Computed values

formula; case; functional; remark; transition level above valence band of 4H-SiC (+2/+1) [eV]
Si dangling bond (backed by three C) with P in place of the Si near the interface of SiO2 on the polar faces of 4H-SiC (model 3); 0.7 Å into the 4H-SiC from interface 1, the Si face, (0001), of 4H-SiC against SiO2; r2SCAN; "one site in one model; one charge is only metastable; the same calculation in HSE06 missed its lab check"; -0.44